Q: What does DFT (r2SCAN) give for Pd2AgCu3 [P4/mmm]?
A: The volume is 13.6 Å³/atom.

Q: What does DFT (r2SCAN) give for Y3BiC6N12 [R3]?
A: The theoretical band gap is 3.70 eV.

Task: estimate the DFT (PBEsol) result for LaY5Bi6 [C2/m].
Answer: elastic Debye temperature 207.4 K

Task: estimate the vdW-DF3-opt2 result for a (11-20) slab of CaAuAs (~11 Å thick, indexed on the ordered crystal's axes, outermost As replaced by Bi).
Answer: theoretical band gap 0.00 eV

Q: What does DFT (PBEsol) give for neutral interstitial hydrogen in La2O [P4/mmm] (in the lanthanum-rich limit, using a cell of 24 atoms)?
A: The formation energy is -0.77 eV.

Q: What does PBEsol+DMFT give for oxygen substituting for carbon (site 4 of 6) in Ti2Ta2AlC3 [P3m1] (16.7% O doping)?
A: The largest lasting moment of a d shell in the paramagnet is 0.080 μB and the largest instantaneous moment of a d shell is 1.572 μB.

Task: estimate the BEEF-vdW result for a (100)-oriented surface of Rh3Pt [I4/mmm] (d_slab = 3.8 Å).
Answer: density of states within about 0.2 eV of the Fermi level 2.213 states/eV per atom

Q: What does DFT (r2SCAN) give for Ti6Cu4InPb5 [Amm2]?
A: The density of states within about 0.4 eV of the Fermi level is 0.736 states/eV per atom.

Q: What does DFT (r2SCAN) give for NaHg2GaO4 [I-42m]?
A: The volume is 15.4 Å³/atom.

Task: estimate the DFT (r2SCAN) result for gallium substituting for arsenic (next to 6 Nb) in TaNbCAs [P-6m2] (site fraction 1/8).
Answer: lattice constant a 3.328 Å, lattice constant c 11.92 Å, mean distance from the doped site to its 6 nearest neighbours 2.703 Å and change in volume per atom -0.063 %

Q: What does DFT (r2SCAN) give for BaVSn2F8 [P-1]?
A: The lattice constant a is 4.908 Å, the lattice constant b is 5.522 Å, the lattice constant c is 7.268 Å, the density is 4.907 g/cm³, the mean distance to the nearest neighbour is 2.143 Å and the shortest distance between two atoms is 2.071 Å.

Task: estimate the optB88-vdW result for Cu7Ag [P-6m2].
Answer: density of states within about 0.4 eV of the Fermi level 0.329 states/eV per atom, highest zone-centre vibration of the computed cell 252.9 cm⁻¹ and energy of mixing from Ag and Cu in the P63/mmc structure 62.43 meV/atom

Q: What does DFT (PBEsol) give for a (001)-oriented surface of SnS [P4/nmm] (d_slab = 23.0 Å)?
A: The ionization potential is 4.25 eV.
In experiments on SnS (Pnma), the ionisation energy is 4.71 eV (single crystal, 300 K, XPS).

Task: estimate the DFT (PBEsol) result for Ba3SrPo4 [Pm-3m].
Answer: bulk modulus 29 GPa

Task: estimate the DFT (PBEsol) result for Ti6C5O [C2/m].
Answer: density of states within about 0.4 eV of the Fermi level 0.272 states/eV per atom

Task: estimate the r2SCAN+rVV10 result for a neutral missing titanium atom in TiCo2Ni [P4/mmm] (calculated in a cell of 32 atoms) (remark: doubtful).
Answer: density of states within about 0.4 eV of the Fermi level 0.599 states/eV per atom, spin polarisation near the Fermi level -82.93 %, net spin moment of the cell 18.02 μB and largest spin moment on one atom 1.608 μB

Task: estimate the HISS result for Rh substituting for Ga in Ga2S2Te [I41md] (1 in 16).
Answer: theoretical widest gap near the Fermi level 2.084 eV and theoretical gap between filled and empty levels 2.084 eV

Task: estimate the DFT (LDA) result for a (110)-oriented surface of CaYAuSn [F-43m] (d_slab = 7.8 Å).
Answer: work function 3.69 eV

Q: What does hybrid DFT (HSE06) give for a neutral platinum antisite on the germanium site (8-fold site) in Pt6Ge3Si [C2/m] (calculated in a cell of 30 atoms)?
A: The density of states within about 0.4 eV of the Fermi level is 0.261 states/eV per atom.

Task: estimate the hybrid DFT (HSE06) result for a (11-20)-oriented surface of LaRuSbO6 [P312] (d_slab = 7.9 Å).
Answer: surface energy 1.24 J/m2

Q: What does GAM give for ZrNb5N6 [P-6m2]?
A: The density of states within about 0.4 eV of the Fermi level is 0.261 states/eV per atom.

Task: estimate the DFT (PBEsol) result for Pt3NiAl5 [P3m1].
Answer: lowest optical phonon at the zone centre (negative if imaginary) 34.57 cm⁻¹

Task: estimate the DFT (r2SCAN) result for Sc2Pd [Fd-3m].
Answer: formation energy -0.69 eV/atom

Task: estimate the DFT (r2SCAN) result for a neutral copper antisite on the silver site in AuAgCuIn [P3m1] (calculated in a cell of 36 atoms).
Answer: mean outward shift of the defect site's first shell of neighbours -0.059 Å

Task: estimate the hybrid DFT (HSE06) result for V3Mo [Cmcm].
Answer: theoretical band gap 0.00 eV

Q: What does DFT (PBEsol) give for rock-salt SnSe [Fm-3m] (remark: doubtful: the k-mesh, or the interpolation on it, may be too coarse)?
A: The lattice constant a is 5.933 Å.
As measured, it has a = 5.99 Å (NaCl type, 298 K).

Q: What does PBEsol+DMFT give for rhenium substituting for manganese in L21 MnFe2Si (site fraction 1/8)?
A: The largest lasting moment of a d shell in the paramagnet is 2.802 μB and the largest instantaneous moment of a d shell is 3.114 μB.

Task: estimate the DFT (r2SCAN) result for NbMo7 [R-3m].
Answer: density of states within about 0.4 eV of the Fermi level 0.512 states/eV per atom

Task: estimate the DFT (LDA) result for a (010)-oriented surface of Zr5TiZn6 [Cmmm] (d_slab = 6.9 Å).
Answer: work function 4.27 eV

Q: What does hybrid DFT (HSE06) give for a neutral Ge interstitial in WGeAs [C2/m] (36-atom cell, from the pure elements) (remark: doubtful: it includes the strain energy of another functional's geometry)?
A: The formation energy is 4.18 eV.

Q: What does hybrid DFT (HSE06) give for manganese substituting for copper in orthorhombic Cu2GeSe3 (site fraction 1/10)?
A: The net spin moment of the cell is 4.623 μB and the largest spin moment on one atom is 4.440 μB.

Q: What does r2SCAN+rVV10 give for a neutral missing yttrium atom in YScB4 [P6/mmm] (calculated in a cell of 24 atoms)?
A: The density of states within about 0.4 eV of the Fermi level is 0.242 states/eV per atom.